Computed values

According to r²SCAN+U, trigonal Fe2YCs3O6 in P-3m1, trigonal has a magnetization M of 0.00 Bohr magnetons per atom.
At the DFT-r2SCAN level, cubic AlOs2Np in Fm-3m, cubic shows a magnetization M of 0.69 Bohr magnetons per atom.
At the r²SCAN+rVV10 level, cubic CdLu2Te4 in Fd-3m, cubic shows a magnetization M of 0.00 Bohr magnetons per atom.
According to DFT-r2SCAN, tetragonal Ni4SrP2 in P42/mnm, tetragonal has a magnetization M of 0.00 Bohr magnetons per atom.
At the DFT-PBE level, beta-MnNaO2 shows a magnetization M of 0.00 Bohr magnetons per atom.
At the r²SCAN+rVV10 level, triclinic V3CsTe3 in P-1, triclinic shows a magnetization M of 0.00 Bohr magnetons per atom.
At the DFT-PBEsol level, tetragonal Mn2YB2 in I4/mmm, tetragonal shows a magnetization M of 0.00 Bohr magnetons per atom.
According to r²SCAN+rVV10, cubic CaBa2I6 in Fm-3m, cubic has a magnetization M of 0.00 Bohr magnetons per atom.
At the DFT-r2SCAN level, monoclinic Ir2HfB2 in Cc, monoclinic shows a magnetization M of 0.00 Bohr magnetons per atom.
According to r²SCAN+rVV10, tetragonal RbCsSe in I4/m, tetragonal has a magnetization M of 0.00 Bohr magnetons per atom.
At the DFT-r2SCAN level, tetragonal CdIr4Na2Ge3 in P4mm, tetragonal shows a magnetization M of 0.00 Bohr magnetons per atom.
According to DFT-r2SCAN, orthorhombic VNaRb2O4 in Cmc21, orthorhombic has a magnetization M of 0.00 Bohr magnetons per atom.
At the DFT-r2SCAN level, tetragonal Ga4Au3IrLa2 in P-4m2, tetragonal shows a magnetization M of 0.00 Bohr magnetons per atom.
At the DFT-PBE level, double perovskite TaInSr2O6 shows a magnetization M of 0.00 Bohr magnetons per atom.
According to DFT-r2SCAN, KTaO2(TeO3) in C2/m has a magnetization M of 0.00 Bohr magnetons per atom.
According to DFT-r2SCAN, tetragonal ZnBaSi in I41md, tetragonal has a magnetization M of 0.00 Bohr magnetons per atom.
At the DFT-r2SCAN level, trigonal SnBiSbO6 in P312, trigonal shows a magnetization M of 0.00 Bohr magnetons per atom.
According to r²SCAN+U, trigonal TcMnCl6 in P312, trigonal has a magnetization M of 0.00 Bohr magnetons per atom.
At the r²SCAN+U level, rhombohedral V3Mn2O8 in R-3, rhombohedral shows a magnetization M of 0.00 Bohr magnetons per atom.
At the DFT-PBE level, IrGe in Pnma shows a magnetization M of 0.00 Bohr magnetons per atom.
According to r²SCAN+D3, cubic Cu3I4 in P-43m, cubic has a magnetization M of 0.00 Bohr magnetons per atom.
At the DFT-r2SCAN level, tetragonal Ag2SrSiS4 in I-42m, tetragonal shows a magnetization M of 0.00 Bohr magnetons per atom.
According to r²SCAN+rVV10, orthorhombic ZnSrSb2 in Pnma, orthorhombic has a magnetization M of 0.00 Bohr magnetons per atom.
At the r²SCAN+rVV10 level, hexagonal CaLiAs in P63/mmc, hexagonal shows a magnetization M of 0.00 Bohr magnetons per atom.
According to r²SCAN+rVV10, TlCdI2Cl in Pmc21 has a magnetization M of 0.00 Bohr magnetons per atom.
According to r²SCAN+rVV10, tetragonal Bi2CdCa in I4/mmm, tetragonal has a magnetization M of 0.00 Bohr magnetons per atom.
At the DFT-r2SCAN level, trigonal NbMg2La3O9 in P-3m1, trigonal shows a magnetization M of 0.00 Bohr magnetons per atom.
According to DFT-r2SCAN, orthorhombic Ce2NCl3 in Ibam, orthorhombic (remark: the magnetic order is undecided) has a magnetization M of 0.00 Bohr magnetons per atom.
At the DFT-PBE level, tetragonal EuGe in P4/mmm, tetragonal shows a magnetization M of 0.00 Bohr magnetons per atom.
According to DFT-r2SCAN, orthorhombic TaAgS3 in Cmcm, orthorhombic has a magnetization M of 0.00 Bohr magnetons per atom.
According to DFT-r2SCAN, rhombohedral InTaHfC in R3m, rhombohedral has a magnetization M of 0.00 Bohr magnetons per atom.
According to DFT-r2SCAN, cubic NiAgRb2F6 in Fm-3m, cubic has a magnetization M of 0.10 Bohr magnetons per atom.